Calculated properties

Compound  System  Functional  Remark  Thermodynamically stable charge state for E_F at the Al0.25Ga0.75N valence band maximum [e]  Favored charge state under n-type-limit conditions, E_F = E_C of Al0.25Ga0.75N [e]
N dangling bond (backed by two Ga and one Al) near the interface of SiO2 on the polar faces of Al0.25Ga0.75N  1.1 Å into the Al0.25Ga0.75N from interface 2, the N face, (000-1), of Al0.25Ga0.75N against SiO2  r²SCAN  one site in one model; shallow levels aren't counted  0.00  -1
N dangling bond (backed by two Al and one Ga) near the interface of Si3N4 on the polar faces of Al0.25Ga0.75N  1.0 Å into the Al0.25Ga0.75N from interface 2, the N face, (000-1), of Al0.25Ga0.75N against Si3N4  TASK  one site in one model; shallow levels aren't counted  0.00  -1
oxygen vacancy near the Al2O3/Al0.25Ga0.75N(0001) interface  2.7 Å into the amorphous Al2O3 from interface 1, the Ga face, (0001), of Al0.25Ga0.75N against Al2O3, at a site bonded to 4 Al  TASK  one site in one model; shallow levels aren't counted; includes a wider rearrangement of the stack; a lower structure may be missing  2  0.00